Calculated properties

At the HSE06 level, vacant O site in low-density amorphous InGaZnO₄ (mass density 5.53 g/cm³) (168-atom sample no. 2, Fermi level at the conduction band minimum, against ½O2) (remark: a learned potential made the glass; not checked against measurements) shows a lowest formation energy plus long-range migration barrier (charge +2) of 4.10 eV.